Computed values

When Li2GeV2SiO10 (Pm) is calculated with r2SCAN shifted to the HSE06 gap, the long-wavelength index of refraction is 1.94, the electronic contribution to the dielectric constant is 3.75, the 589 nm refractive index is 1.99, the birefringence in the long-wavelength limit is 0.090, the Δn at 589 nm is 0.115 and the Abbe number is 22.
We ran DFT-r2SCAN on CaY2Ni4Al2 (C2/m) and found that its L* is 78, its a* coordinate in CIELAB color space is 3, its CIELAB b* is -1 and its CIE 1976 a,b chroma is 3.
When NdNi2Sb2 (I4/mmm) is calculated with DFT-r2SCAN, the Nd 5d partial density of states at the Fermi level per eV per Nd atom is 0.45, the Ni 3d partial density of states at the Fermi level per eV per Ni atom is 0.37, the Sb 5s partial density of states at the Fermi level per eV per Sb atom is 0.020 and the Sb 5p partial density of states at the Fermi level per eV per Sb atom is 0.19.
When Pd4Ge3Si (Pm) is calculated with DFT-r2SCAN, the Pd 4d orbital occupancy per atom is 9.2, the E_F-referenced center of mass of the occupied Pd 4d partial DOS is -4.18 eV, the Ge 4s orbital occupancy per atom is 1.5, the E_F-referenced center of mass of the occupied Ge 4s partial DOS is -8.99 eV, the Ge 4p orbital occupancy per atom is 2.6 and the E_F-referenced center of mass of the occupied Ge 4p partial DOS is -4.03 eV.
When MgZr6Fe2 (Immm) is calculated with DFT-r2SCAN, the NN Fe–Fe separation is 2.35 Å, the NN Zr–Fe separation is 2.51 Å and the NN Mg–Zr separation is 2.92 Å.
When MgCoMnF6 (P-31c) is calculated with r2SCAN+U, the NN Mg–F separation is 1.98 Å, the NN Co–F separation is 2.04 Å and the NN Mn–F separation is 2.15 Å.
We ran DFT-r2SCAN on Pt9CuIn2 (P4/mmm) (remark: metallic, and in good metals electrons carry most of the heat) and found that its bulk modulus divided by modulus of rigidity is 3.76, its longitudinal sound velocity v_L is 4.11 km/s, its transverse wave speed c_T is 1.82 km/s, its mean sound speed is 2.06 km/s, its Debye temp. is 245 K and its amorphous limit of the lattice thermal conductivity is 0.69 W/m-K.
When Hf5Sn3 (P6_3/mcm) is calculated with DFT-r2SCAN, the Hf 5d orbital occupancy per atom is 3.1, the E_F-referenced center of mass of the occupied Hf 5d partial DOS is -2.03 eV, the Sn 5s orbital occupancy per atom is 1.2, the E_F-referenced center of mass of the occupied Sn 5s partial DOS is -8.38 eV, the Sn 5p orbital occupancy per atom is 3.0 and the E_F-referenced center of mass of the occupied Sn 5p partial DOS is -3.23 eV.
When BaLa2ScO5 (Immm) is calculated with DFT-r2SCAN, the Ba atomic magnetic moment μ(Ba) is 0.08 μ_B and the La atomic magnetic moment μ(La) is 0.05 μ_B.
We ran DFT-r2SCAN on Ti2VRu3 (P4/mmm) and found that its V_zz at the Ti nucleus is 0.02 ×10²¹ V/m², its V_zz at the V nucleus is -2.10 ×10²¹ V/m², its EFG asymmetry (V) is 0.40, its absolute value of eQV_zz/h at the vanadium nucleus is 2.63 MHz and its highest-frequency V NQR line is 0.555 MHz.
We ran DFT-r2SCAN on Sr2CuZnGa2 (Ibam) and found that its absolute value of eQV_zz/h at the copper nucleus is 1.92 MHz, its highest-frequency Cu NQR line is 1.01 MHz, its V_zz at the Zn nucleus is -0.60 ×10²¹ V/m², its EFG asymmetry (Zn) is 0.76, its absolute value of eQV_zz/h at the zinc nucleus is 1.77 MHz and its highest-frequency Zn NQR line is 0.487 MHz.
We ran DFT-r2SCAN on LaPd8Ga4 (I4/mmm) and found that its V_zz at the La nucleus is -2.74 ×10²¹ V/m², its EFG asymmetry (La) is 0.00, its absolute value of eQV_zz/h at the lanthanum nucleus is 13.7 MHz, its highest-frequency La NQR line is 2.93 MHz, its V_zz at the Ga nucleus is 6.05 ×10²¹ V/m² and its EFG asymmetry (Ga) is 0.18.
We ran DFT-HSE06 on Ba3Ge2As4 (C2/c) and found that its calculated E_gap is 1.2 eV.
We ran DFT-r2SCAN on Sc14HfIn (P4/mmm) and found that its NN Sc–Hf separation is 3.19 Å, its NN Sc–Sc separation is 3.19 Å and its NN Sc–In separation is 3.25 Å.
When EuMn2As2 (P-3m1) is calculated with DFT-r2SCAN, the magnetic moment is 1.4 μB per atom.
When TiIr6Al5 (Immm) is calculated with DFT-r2SCAN, the mean Bader effective charge Q_B of Ti is 1.61 e, the mean Bader effective charge Q_B of Ir is -2.14 e and the mean Bader effective charge Q_B of Al is 2.25 e.